Calculated properties

When gaseous As(CF3)⁺ (doublet, rearranged, cation of: (trifluoromethyl)arsenic) is calculated with ωB97X-D3(BJ), the As–C distance is 1.963 Å.

When gaseous As(CF3)Cl2 is calculated with PBE0-D3(BJ), the interatomic distance between the central arsenic atom and the carbon atom of the ligand is 2.036 Å, the interatomic distance between the central arsenic atom and the chlorine atom of the ligand is 2.161 Å, the IAO atomic charge at the As center is 0.69 e and the QTAIM charge on the central As is 1.25 e.

When gaseous As(iPr)Cl2⁻ (doublet, anion of: dichloro(isopropyl)arsine) is calculated with ωB97X-D3(BJ), the distance from central As to ligand C is 1.989 Å, the length of the shortest bond between central As and ligand Cl is 2.465 Å, the longest center-to-ligand As–Cl distance is 2.494 Å, the smallest carbon–arsenic–chlorine angle is 88 degrees, the maximum C–As–Cl valence angle is 91 degrees and the θ(Cl–As–Cl) is 164 degrees.